According to r2SCAN+rVV10, the band of the O-H stretch of OH bonded to Ga (one mode per cell) at the reacting site before the step O-GaMe2* + H2O → O-GaMe(OH)* + CH4 (earlier: GaMe3 binds at O-H and loses Me as CH4) on amorphous InGaZnO$_4$ with a surface OH density of 6.9 nm⁻² (1.2 nm² supercell) (remark: not checked against measurements; one small patch, and a learned potential made the glass) has an IR band intensity per simulation cell (electric field along the surface normal) of 6.8 km/mol.

According to r2SCAN+rVV10 with PBEsol's Born charges and ε∞, perovskite BaZrO$_3$ with 1 Zn_Zr and 2 Ta_Zr substitutions in 8 formula units (lowest-energy ordering found, stress-free, P4/mmm symmetry, pseudocubic a ≤ b ≤ c, single-domain clamped crystal at 0 K) (remark: this method missed its lab check; its symmetry isn't settled) has a mean static relative permittivity of 53.3, a total (electronic + ionic) dielectric constant along a of 48.9, a static dielectric tensor component ε$_{bb}$ of 55.6 and a zero-frequency relative permittivity for E ∥ c of 55.6.

At the PBEsol on HSE06 geometries level, W on C's site in C (Fd-3m) (charge -1, spin 1/2, about D2d symmetry, nucleus: C with 4 C at 1.52 to 1.54 Å, 5.06 Å from the atom with the most spin, mean of 4 alike) shows a carbon-13 contact hyperfine coupling of 4.41 MHz, an anisotropic ¹³C HFC A$_{aniso}$ (A∥ = A$_{iso}$ + 2A_aniso) of 0.14 MHz and a N↑ − N↓ in the atom's Voronoi cell of 0.002 electrons.

At the DD-PBE0 on HSE06 geometries level, Tc on Al's site in wurtzite AlN (P63mc) (charge +2, spin 1, about C3v symmetry) shows a net spin magnetization summed over all Al sites of 0.12 electrons, a net spin magnetization summed over all N sites of 0.41 electrons and a net spin magnetization summed over all Tc sites of 1.47 electrons.